Simulation summary

## Br8Co2Pu (C2/m)
HSE results
calculated energy gap: 1.13 eV

## BaSn3O4 (P-62c)
r²SCAN results
5p-projected electron count per Ba site in the occupied bands: 5.9
barium 5p band centre (filled states only, valence band top at zero): -12.09 eV
5s-projected electron count per Sn site in the occupied bands: 1.5
tin 5s band centre (filled states only, valence band top at zero): -4.58 eV
5p-projected electron count per Sn site in the occupied bands: 1.4
tin 5p band centre (filled states only, valence band top at zero): -2.91 eV